DFT results

Calculations on CaCu5-type YNi5 with vdW-DF-cx yield a density of states within about 0.4 eV of the Fermi energy of 1.120 states/eV per atom, a spin polarization ratio near the Fermi energy of -22.20 % and a maximum site-projected spin moment of 0.274 μ_B.
Calculations on Cd substituting for In (11-fold site) in Ag3In4 (Amm2) (with 25% cadmium) with PBEsol yield a density of states within about 0.4 eV of the Fermi energy of 0.321 states/eV per atom.